Computed values

LDA on r2SCAN+rVV10 geometries predicts that a freestanding Hf$_{0.5}$Zr$_{0.5}$O$_2$ membrane with (011) faces and 8 cation layers, derived from the polar oIII polymorph (Pca2_1) (P ∥ c, alt. Hf/Zr planes, F⁻ ads. on (+) face, O swapped for F on (−) face, 1 each per 37 Å²) (remark: not checked against measurements; rough, as the bare film leaves this phase) has a reaction energy per pair of surface charges added to the bare film, consuming HF and releasing H$_2$O (negative = favorable) of -2.124 eV.

LDA on r2SCAN+rVV10 geometries gives a free-standing (100) film of 8 cation layers cut from tetragonal (P42/nmc) ZrO2 (indexed on a 3.6 × 3.6 × 5.2 Å cell, with 1 NH3 taken up on each face per 37 Å² cell) (remark: not checked against measurements; it may have no barrier to the lower form; rough, as the bare film leaves this phase; only metastable) an adsorption energy per NH$_3$ relative to the bare film (negative if favorable) of -0.900 eV.

one-shot HSE06 on r2SCAN+rVV10 orbitals and geometries predicts that a freestanding HfO$_2$ membrane with (011) faces and 8 cation layers, derived from the polar oIII polymorph (Pca2_1) (polar axis c, with 1 × (O²⁻ added on the positive face and O²⁻ taken off on the negative face) per 37 Å² cell) (remark: not checked against measurements; includes the effect of the field from its faces' net charge; it may have no barrier to the lower form; rough, as the bare film leaves this phase; only metastable) has a (E − E$_{bare}$)/N for N charge pairs placed on the film's surfaces of 2.055 eV.